We ran GGA-PBEsol on phosphorus at the boron position (P_B) in TiNbB4 in P6/mmm, #191 (1 in every 16 substituted) and found that its DOS near EF (about ±0.4 eV) is 0.313 states/eV per atom.

We ran GGA-PBEsol on Pt5Au3Ag2 in P1, #1 and found that its mass per unit volume is 18.68 g/cm³, its mean NN distance is 2.775 Å, its unit cell dimension a is 4.912 Å, its unit-cell edge length b is 5.603 Å, its c lattice constant is 6.326 Å and its mean interatomic distance between gold and its 12 nearest neighbouring atoms is 2.822 Å.

We ran GGA-PBE on the (111) surface of L12 Cu3Au in Pm-3m (4.4 Å film) (remark: doubtful) and found that its DOS near EF (about ±0.2 eV) is 0.324 states/eV per atom.

We ran GGA-PBE on a 2D sheet of PbSnBr6 in R3, #146 (1L) (remark: doubtful) and found that its ionization potential (IP) is 6.9 eV.